Within r2SCAN, (111) cleavage with Ag replacing Cu atoms at the fracture plane in Cu in Fm-3m (18.09 Ag atoms/nm² (1 per primitive in-plane cell), charge-neutral supercell, cleaved between atomic layers 2.06 Å apart) (remark: this method missed its lab check) is found to have a change in relaxed cleavage energy per silver atom (energy of segregation from the crystal to the cleaved surface, negative means embrittlement) of -0.36 eV and a relaxed (W_sep − W_sep,pure)/W_sep,pure of -32.8 %.